formula & space group & system & method & remark & result \\
\hline
HfO2 & Pca21 & Y on Hf's site, net spin 1 μB at charge 0 and 0 μB at charge -1 & DFT-r2SCAN & the same atoms are lower as another defect; the host itself traps this carrier about as well; this method missed its lab check & transition level above valence band (0/-1) 0.02 eV; transition level below conduction band (0/-1) 4.92 eV \\
amorphous InGaZnO4 & - & In atom (bonded to 6 O; to 5 O without the defect; 3.95 Å from the defect) at an O vacancy (charge +2; the missing O was bonded to 1 In, 1 Ga and 1 Zn; nearest metals Ga at 2.1 Å, Zn at 2.1 Å, In at 2.5 Å, Ga at 3.0 Å and Zn at 3.4 Å) & LAK on r²SCAN geometries & such values missed their lab check, which had only other elements; a learned potential made the glass & quadrupole coupling C_Q of ¹¹⁵In -216 MHz \\
amorphous Ga2O3 & - & O atom (bonded to 3 Ga; 3.75 Å from the defect) at interstitial H (charge -1; as a hydroxyl; nearest metals Ga at 2.5 Å, Ga at 2.5 Å, Ga at 2.6 Å, Ga at 2.7 Å and Ga at 2.7 Å) & DFT-r2SCAN & not checked against measurements; a learned potential made the glass; metals trap two of the electrons, and in HSE06 such forms are almost never as stable as charge +1; includes a lasting rearrangement of the glass; without the cell's charged background, about 0.2 eV higher per unit of positive charge; with the core hole its sign may differ & initial-state O 1s binding-energy shift (relative to its element's mean in the defect-free film) 0.82 eV; initial-state O 1s binding-energy shift (relative to the same atom without the defect) 0.12 eV \\
otherwise H-covered Si(001)-2×1 & - & reaction AsH2C(CH3)3(g) → AsHC(CH3)3* + H* (dissociative adsorption) at neighbouring atoms of two dimers in one row (bare Si and bare Si), 2.36 nm² cell & r²SCAN+rVV10 & this method missed its lab check on barriers; no saddle was found; the barrier from the intact adsorbed state is unknown & activation barrier (from the start of the path) 0.00 eV \\
bare copper(111) & - & tetrakis(dimethylamido)hafnium adsorbed on a full inhibitor layer of 2,2,6,6-tetramethyl-3,5-heptanedione (enol) (bound by Hthd → C11H19O2* + ½ H2; 1.3 per nm²), less one molecule per cell,, 1.48 nm² supercell & optB88-vdW//r²SCAN+rVV10 & not checked against measurements & molecular adsorption energy (negative if bound) -1.78 eV \\
dehydrated a-SiO2 surface carrying free OH groups (1.4 per nm²) alongside strained, exposed Si atoms & - & C atom (in C4F6; bonded to 2 F and C) of reacted hexafluorobutadiene (inserted into a surface Si-O bond), coverage = 0.69/nm2 & r²SCAN on r²SCAN+rVV10 geometries & one small patch, and a learned potential made the glass; the surface is metastable, as it has a lower form; other products may be lower & Bader charge of C (ground state) 1.17 e; Bader charge of C (with the core hole, counting its charge) 0.27 e; adsorbate's gain of Bader electrons with the core hole (which overstates the charge transfer) 0.16 \\
short-circuited Co/wz-Al0.75Sc0.25N/Co heterostructure with all layers (0001)-oriented & - & 8 cation planes thick, ordered alloy with zigzag chains of the rarer cation, hcp Co strained to fit the film, abrupt single-domain model, at the interface that the polarization points toward & r²SCAN+rVV10 & not checked against measurements; an electrode reconstructed & distance from the film's outermost cations to the electrode's first plane 2.41 Å; buckling of the electrode's first plane 0.29 Å; Bader charge of the nearer half of the electrode -4.56 e/nm²; mean magnetic moment in the electrode's first plane 1.82 μB; mean Bader charge of the film's outermost N -2.25 e; greatest height of the film's N beyond its outermost cations -0.48 Å \\
short-circuited capacitor of tetragonal P4mm BaTiO3(001) with TiC(001) electrodes & - & 17 cation planes thick, ending in TiO2, rock-salt TiC strained to fit the film, abrupt single-domain model & r²SCAN+rVV10 & not checked against measurements; the electrode is strained by up to 8.2%; carriers spilled into the film in r2SCAN+rVV10, so barriers and fields reflect a pinned band edge, not the interface & out-of-plane zero-field polarization of the structure in the film's middle 22.3 μC/cm²; electric displacement field in the film's middle 21.1 μC/cm² \\
wurtzite-phase GaN(0001) layer between two tantalum (110) contacts held at the same potential & - & 8 cation planes thick, bcc Ta strained to fit the film, single domain, at the interface that the polarization points toward & r²SCAN+rVV10 & not checked against measurements; an interface reacted; the film reconstructed here & distance from the film's outermost cations to the electrode's first plane 2.65 Å; buckling of the electrode's first plane 0.71 Å; Bader charge of the nearer half of the electrode 11.01 e/nm²; mean Bader charge of the film's outermost N -1.60 e; greatest height of the film's N beyond its outermost cations 2.85 Å \\
adsorbate-free Pd(111) & - & etch step CH3Cl(g) → CH3 (on 1 Pd) + Cl (on 3 Pd) (CH3Cl breaking its C-Cl bond), 1.05 nm² surface cell & r²SCAN+rVV10 & r2SCAN+rVV10's magnetism here may be an artefact & zero-point correction to the activation barrier (from the adsorbed state) -0.13 eV; zero-point correction to the transition-state energy (relative to the separated reactants) -0.11 eV; zero-point correction to the adsorption energy before reaction 0.02 eV; zero-point correction to the reaction energy (from the separated reactants to the product) -0.05 eV \\
non-crystalline In–Ga–Zn oxide with [In]:[Ga]:[Zn] = 2:3:1 & - & O atom (bonded to 2 Ga and 1 Zn at 1.83 to 1.98 Å), melt-quench model no. 2, without defects & DFT-r2SCAN & such values missed their lab check; a learned potential made the glass & quadrupole coupling C_Q of ¹⁷O 5.16 MHz; field-gradient asymmetry η 0.52 \\
non-crystalline Al2O3 with an areal fluorine density of 7.2 atoms nm⁻² & - & reaction HfCl4 → HfCl3* + Cl*, surface cell area 1.11 nm², p = 10 Pa & transition-state theory on ωB97M-V//r²SCAN+rVV10 & r2SCAN+rVV10 missed its lab check on sticking probabilities; an unconfirmed saddle; includes a rearrangement of the surface; one patch of a glass that a learned potential made; the slab has a lower form; with estimated vibrations & Arrhenius activation energy of the reaction from the adsorbed state (250 °C) 0.28 eV; log10 of the rate constant of the reaction from the adsorbed state in s⁻¹ (250 °C) 10.3; log10 of the forward rate per site in s⁻¹, ignoring the reverse reaction (250 °C) 4.1 \\
aqueous conversion of [CoBr(H2O)5]⁺ (octahedral, quartet) to [CoBr(H2O)4]⁺ (trigonal bipyramidal, quartet) & - & balanced with H2O(l) & ωB97M-V/SMD//B3LYP-D4 with no outer waters & not checked against measurements & standard Gibbs energy change at 25 °C 11.7 kJ/mol \\
AlN(0001) with every outermost Al atom capped, 75% by NH2 and 25% by NH3 & - & reaction NH2* + BuSH → SBu* + NH3 (BuSH = butanethiol), 1.00 nm² supercell & rev-vdW-DF2//r²SCAN+rVV10 & r2SCAN+rVV10 missed its lab check on barriers; the polar slab has an unscreened field; the saddle may be that of another motion & activation barrier (from the adsorbed state) 1.87 eV; transition-state energy (relative to the separated reactants) 1.39 eV \\
Pd5Al & No. 62 & - & rev-vdW-DF2 & - & shortest Al-Al distance 3.243 Å; shortest Al-Pd distance 2.551 Å; shortest Pd-Pd distance 2.696 Å \\
cubic boron phosphide & - & C in an interstitial position & DFT-HSE06 & - & distance from the C atom to its nearest neighbour, B (charge +1) 1.44 Å; distance from the C atom to its nearest neighbour, B (charge -1) 1.54 Å \\
LaCl3(10-10) & - & reaction La* + Cl* + Hacac(g) → La(acac)* + HCl(g) at a top La atom (originally bonded to 8 Cl), 1.96 nm² cell & RPBE//r²SCAN+rVV10 & not checked against measurements & reaction energy of the ligand's uptake 0.28 eV \\
B-O cleavage by aqueous OH⁻ etchant in a B(OH)2-OSi(OH)3 cluster model of BSG (borosilicate glass) & - & 1 M etchant, 3 more waters treated explicitly, associative channel & r²SCAN-D4/SMD//B3LYP-D4 & this method missed its lab check; the change with temperature is unreliable & log10 of the Eyring rate per bond in s⁻¹ (80 °C, 1 mol/L of etchant) 6.5 \\
4H-SiC & P63mc & B on C's site next to interstitial C, 4H polytype, charge -1, on the C site with 4 Si at 1.89 Å & DFT-r2SCAN & such values missed their lab check; the frozen core may make Si's shifts 10 to 20% too large & initial-state Si 2p binding-energy shift from the perfect crystal (mean over 2 atoms 2.0 Å from the defect's centre) -0.55 eV; initial-state Si 2p binding-energy shift from the perfect crystal (one atom 2.1 Å from the defect's centre) -1.23 eV; initial-state Si 2p binding-energy shift from the perfect crystal (one atom 2.4 Å from the defect's centre) -1.05 eV; initial-state Si 2p binding-energy shift from the perfect crystal (one atom 2.5 Å from the defect's centre) -0.63 eV \\
the gas-phase reaction Sn(NEtMe)4 + H2O → Sn(NEtMe)3(OH) + HNEtMe & - & - & ωB97M-V//PBE0-D3(BJ) & not checked against measurements; the reactants first form a complex; the barrier from the reactants' complex may be much higher & activation enthalpy at 298 K (one step, from separated reactants) -1.4 kJ/mol; Gibbs energy of activation at 298 K and 1 bar (one step, from separated reactants) 51 kJ/mol; Gibbs energy of activation at 500 K and 1 bar (one step, from separated reactants) 86 kJ/mol; Gibbs energy of activation at 700 K and 1 bar (one step, from separated reactants) 120 kJ/mol \\
clean (110) surface of tungsten & - & C atom (in CO; bonded to O, and to 2 W of the surface) of reacted CoCp(CO)2 (split into C6H5CoO (on W) and CO (on W)), coverage = 0.88/nm2 & r²SCAN+rVV10 & other products may be lower & bond length C-O 1.17 Å; shortest bond length C-W (to the surface) 2.01 Å; longest bond length C-W (to the surface) 2.60 Å; height above the adsorbate-free surface's top heavy atom 1.8 Å \\
TiP-type hafnium phosphide & - & structure optimized with r2SCAN & LAK & - & mean Fermi velocity 5.93 ×10⁵ m/s \\
freestanding Hf0.5Zr0.5O2 membrane with (011) faces and 8 cation layers, derived from the polar oIII polymorph (Pca2_1) & - & c as the polar axis, Hf layers alternating with Zr layers, each surface carrying 1 adsorbed NH3 per 37 Å² & r²SCAN+rVV10 & not checked against measurements; it may have no barrier to the lower form; only metastable & spacing between cation layers 7 and 8 (counted from the polarization's positive face) 1.576 Å \\
one Mn atom on suspended single-layer 1T-TiS2 with a closest-spaced pair of V_S, one per face & - & at the site where it adsorbs & r²SCAN+rVV10 & this method missed its lab check & distance from the sheet's mid-plane 1.96 Å \\
gaseous B(SiH3)3⁻ & - & doublet, anion of: tris(silyl)borane & ωB97X-D3(BJ) & - & zero-point energy 2.097 eV \\
amorphous In-Zn-O with In:Zn = 1:3 & - & Zn atom (bonded to 4 O; 3.69 Å from the defect) at an O vacancy holding one H (charge +1; as H on metal; the missing O was bonded to 1 In and 3 Zn; nearest metals In at 1.9 Å, Zn at 2.0 Å, Zn at 2.0 Å, Zn at 2.3 Å and Zn at 3.4 Å) & LAK on r²SCAN geometries & such values missed their lab check; a learned potential made the glass; includes a lasting rearrangement of the glass & quadrupole coupling C_Q of ⁶⁷Zn 30.8 MHz \\
reaction NbCp(CO)* → Nb(Cp)* + CO* on Si-terminated NbSi2(10-12) & - & - & r²SCAN+rVV10//rev-vdW-DF2 & the same calculation in rev-vdW-DF2 missed its lab check; the surface itself rearranges; no saddle, as the path falls straight to the products & energy of the proposed path's top above the adsorbed reactant 0.31 eV \\
the reaction CH2CH(O)CHCH* → CH2CHO* + C2H2* on Mo(110) & - & - & optB88-vdW//rev-vdW-DF2 & not checked against measurements & reaction energy (each species adsorbed separately) -1.04 eV \\
amorphous Si3N4 with 4.3 NH2 and 4.3 NH per nm², carrying the product of Mo(cht)(CO)3 → Mo(cht)(CO)2* + CO & - & reaction Mo(cht)(CO)2* + H2 → MoH(cht)(CO)2* + H* (with that H on an atom that held the fragment), 1.16 nm² cell, gas at 10 Pa & transition-state theory on HSE06-D3(BJ)//r²SCAN+rVV10 & not checked against measurements; a lower path may exist; its edge-sharing tetrahedra may be unusually reactive; one patch of a glass that a learned potential made; other bonds change too; the adsorbed and transition states count from slightly different forms of the surface; the product can fall back, so it assumes a further step that takes 1 s; the reference surface relaxed to a lower form; the slab has a lower form; with estimated vibrations & log10 of the net rate per site in s⁻¹, ignoring competing reactions (150 °C) -17.9; log10 of the net rate per site in s⁻¹, ignoring competing reactions (250 °C) -16.6; log10 of the net rate per site in s⁻¹, ignoring competing reactions (350 °C) -15.7; log10 of the net rate per site in s⁻¹, ignoring competing reactions (450 °C) -15.0 \\
an antiparallel bilayer of SnS2 in AbC AcB stacking & - & at +2% biaxial strain, sites lettered from the bottom, anions in capitals & rev-vdW-DF2 & not checked against measurements & electrostatic potential step (vacuum above minus below) 27.4 mV; interlayer shear mode of rigid layers 21.8 cm-1; interlayer breathing mode of rigid layers 33.0 cm-1; mean electrostatic potential at the upper layer's atoms minus the lower's 27.4 mV \\
bcc Mo(110) / Zr-terminated P6/mmm Zr4Al3(10-10) junction & - & stack given from the bottom up, 12/3 in-plane cell matching, maximum strain 2.9%, parallel close-packed rows & RPBE & the same calculation in r2SCAN missed its lab check; an idealized interface & work of adhesion (between the lower Mo and the upper Zr4Al3) 3.31 J/m² \\
monoclinic (P21/c) ZrO2 with Ge on 3.12% of the cation sites and uncompensated vacancies on 1.56% of the O sites & - & stress-free, one quasi-random Zr31GeO63 cell & DFT (LDA) & not checked against measurements & shortest edge of the pseudocubic cell 5.083 Å; middle edge of the pseudocubic cell 5.187 Å; longest edge of the pseudocubic cell 5.246 Å \\